| Formula | System | Functional | Remark | Difference in cell dipole moment, after minus before adsorption (positive if its positive end points outward) [e Å] | Vibrational zero-point term in the adsorption energy [eV] | Entropy change on adsorption (harmonic approximation, 250 °C, 1 bar) [J/(mol K)] |
|---|---|---|---|---|---|---|
| amorphous Si3N4 with 4.3 NH2 and 4.3 NH per 100 Å² of surface | dicarbonyl(cyclopentadienyl)cobalt adsorbed, 1.16 nm² periodic slab model | r2SCAN+rVV10 | one patch of a glass that a learned potential made; the slab has a lower form | -0.23 | 0.02 | -172 |
| bare amorphous HfO2 substrate | RuO4 adsorbed, 1.19 nm² periodic slab model | r2SCAN+rVV10 | one patch of a glass that a learned potential made | -0.08 | 0.03 | -174 |